[optB88-vdW//r2SCAN+rVV10] amorphous SiO2 surface bearing 4.1 OH groups per nm², reaction O-[C8H11O2Si]* + MoCl5 → O-MoCl4* + [C8H11O2Si]Cl at a full inhibitor layer of trimethoxy(phenyl)silane (bound by SiPh(OMe)3 + H* → SiC8H11O2* + CH4O; 2.1 per nm²), 1.45 nm² surface unit cell (remark: not checked against measurements; an unconfirmed saddle; one patch of a glass that a learned potential made; the slab has a lower form): transition-state energy (relative to the separated reactants) = 1.33 eV, activation barrier (from the adsorbed state) = 2.19 eV